Simulation summary

Task: estimate the r2SCAN+rVV10 result for MnP-type RhSi.
Answer: relative change in optimized cell volume vs. vdW-DF2-B86R (rev-vdW-DF2) -2.0 %

Q: What does r2SCAN+rVV10 give for epsilon-CoSi?
A: The relative change in optimized cell volume vs. vdW-DF2-B86R (rev-vdW-DF2) is -3.0 %.

Task: estimate the RPBE result for beta-NiAl.
Answer: relative change in optimized cell volume vs. vdW-DF2-B86R (rev-vdW-DF2) 3.8 %

Task: estimate the r2SCAN+rVV10 result for B2 RhAl (Pm-3m).
Answer: relative change in optimized cell volume vs. vdW-DF2-B86R (rev-vdW-DF2) -1.8 %

Task: estimate the RPBE result for orthorhombic PtSi.
Answer: relative change in optimized cell volume vs. vdW-DF2-B86R (rev-vdW-DF2) 2.1 %

Q: What does RPBE give for hcp Hf (No. 194)?
A: The relative change in optimized cell volume vs. vdW-DF2-B86R (rev-vdW-DF2) is 5.2 %.

Task: estimate the RPBE result for Cu (Fm-3m).
Answer: relative change in optimized cell volume vs. vdW-DF2-B86R (rev-vdW-DF2) 5.5 %

Task: estimate the RPBE result for NiSi2 (No. 225).
Answer: relative change in optimized cell volume vs. vdW-DF2-B86R (rev-vdW-DF2) 2.3 %

Q: What does r2SCAN+rVV10 give for L12 Al3Sc (No. 221)?
A: The relative change in optimized cell volume vs. vdW-DF2-B86R (rev-vdW-DF2) is -1.0 %.

Q: What does optB88-vdW give for Ni?
A: The relative change in optimized cell volume vs. vdW-DF2-B86R (rev-vdW-DF2) is 1.5 %.

Q: What does RPBE give for RuO2 (P42/mnm) (remark: open d shells are described poorly without a U)?
A: The relative change in optimized cell volume vs. vdW-DF2-B86R (rev-vdW-DF2) is 3.5 %.

Task: estimate the optB88-vdW result for B31 NiSi.
Answer: relative change in optimized cell volume vs. vdW-DF2-B86R (rev-vdW-DF2) 1.6 %

Task: estimate the r2SCAN+rVV10 result for A15 Mo3Si.
Answer: relative change in optimized cell volume vs. vdW-DF2-B86R (rev-vdW-DF2) -1.0 %

Task: estimate the RPBE result for hcp Zn.
Answer: relative change in optimized cell volume vs. vdW-DF2-B86R (rev-vdW-DF2) 6.0 %